Calculated properties

YFe$_{2}$O$_{4}$ (space group R$\bar{3}$m, no. 166), (10$\bar{1}$7) face, O-terminated, with a half layer of Fe and O beneath by r²SCAN => moment within spheres of topmost atoms (Fe) 3.53 μB
hexagonal MnPtGa (space group P6$_{3}$/mmc, no. 194), (0001) face, terminated by a half layer of Mn, with PtGa beneath by r²SCAN => moment within spheres of topmost atoms (Mn) 4.21 μB
MnCu$_{3}$ (space group Pm$\bar{3}$m, no. 221), (110) face, terminated by a half layer of Cu, with MnCu beneath by r²SCAN => moment within spheres of topmost atoms (Mn) 4.15 μB
Ba$_{2}$MnTeO$_{6}$ (space group Fm$\bar{3}$m, no. 225), (111) face, terminated by a half layer of Mn, with BaO$_{3}$ beneath by r2SCAN+U => moment within spheres of topmost atoms (Mn) 3.76 μB
Y$_{2}$Co$_{3}$Ni (space group R$\bar{3}$m, no. 166), (0001) face, terminated by a half layer of Ni, with Y beneath by r²SCAN => moment within spheres of topmost atoms (Co) 1.65 μB
scheelite-type GdVO$_{4}$, (110) face, terminated by a half layer of O, with a half layer of O and GdV beneath by r²SCAN => moment within spheres of topmost atoms (Gd) 6.83 μB
rhombohedral La$_{2}$CoMnO$_{6}$, (10$\bar{1}$4) face, O-terminated, with O and La$_{2}$CoMnO$_{2}$ beneath by r2SCAN+U => moment within spheres of topmost atoms (Mn) 2.67 μB, moment within spheres of topmost atoms (Co) 2.46 μB
CoCr2Se4 (space group C2/m), (20-1) surface, ending in Se over Cr by r²SCAN => moment within spheres of topmost atoms (Cr) 2.74 μB, moment within spheres of topmost atoms (Co) 2.34 μB
double perovskite Y$_{2}$NiMnO$_{6}$, (010) face, O-terminated, with O and Y beneath by r2SCAN+U => moment within spheres of topmost atoms (Ni) 1.62 μB, moment within spheres of topmost atoms (Mn) 2.59 μB
Co$_{4}$Si (space group I4/m, no. 87), (110) face, terminated by a half layer of Si, with Co beneath by r²SCAN => moment within spheres of topmost atoms (Co) 1.94 μB
NiPS (space group P2$_{1}$3, no. 198), (100) face, PS-terminated, with 2 Ni beneath by r²SCAN => moment within spheres of topmost atoms (Ni) 0.00 μB
C$_{30}$H$_{28}$Co$_{2}$N$_{6}$O$_{10}$ (space group P$\bar{1}$, no. 2), (001) face, N-terminated, with 2 H beneath by r2SCAN+rVV10 => moment within spheres of topmost atoms (Co) 2.48 μB